Calculations on F<sub>O</sub> in wurtzite beryllium oxide (space group P6<sub>3</sub>mc, no. 186) (q = +1) with DFT-r2SCAN yield a distance from F to Be (the 3 nearest Be) of 1.81 Å, a stretching force constant between F and Be (the 3 nearest Be) of -1.1 eV/Å², a distance from F to Be (the 4th nearest Be) of 1.89 Å and a stretching force constant between F and Be (the 4th nearest Be) of -2.1 eV/Å².